According to rVV10, Ga4TeS3 in P3m1 has a bulk modulus of 32 GPa.
According to DFT-r2SCAN, YRu2B2 in I4/mmm has a bulk modulus of 127 GPa.
At the DFT-PBEsol level, RbAgS in P-6m2, no. 187 shows a bulk modulus of 37 GPa.
According to PET-OMat-S (machine-learned potential), Ba2FeLi in R3m, no. 160 (remark: not the ground state) has a bulk modulus of 14 GPa.